Q: What does r2SCAN ΔSCF on r2SCAN+rVV10 geometries give for a surface Ge atom (bonded to 3 Ge, and to Hf of the adsorbate; 0.2 Å above the adsorbate-free surface's top heavy atom) beside the adsorbed product of the step Ge-H* + Hf(NMe2)4 → Ge-Hf(NMe2)3* + HNMe2 on germanium (100) surface in the 2×1 reconstruction with one hydrogen atom bonded to each dimer atom (coverage 0.78 per nm²) (remark: its lab check passed, but had no case like this; a 3p hole stands in for the 3d one; the product may have lower forms)?
A: The core-level Ge 3d5/2 binding energy (from the vacuum level of the adsorbate-free surface, calibrated to one measured line) is 33.28 eV, the core-level Ge 3d5/2 binding-energy shift (relative to the substrate's own line) is -0.38 eV, the initial-state part of the Ge 3d5/2 shift (relative to the substrate's own line) is -0.43 eV and the final-state (screening) part of the Ge 3d5/2 shift (relative to the substrate's own line) is 0.05 eV.